First-principles data

Experiment gives GdCo2 (Fd-3m) a saturation moment per atom of 1.65 μB (Laves phase, crystalline, extrapolated to 0 K). Within r2SCAN, cubic GdCo2 [No. 227] is found to have a total magnetic moment per atom of 1.70 μB/atom.

monoclinic NaAgCl4 [No. 14] was studied in r2SCAN+rVV10, where its total magnetic moment per atom equals 0.00 μB/atom.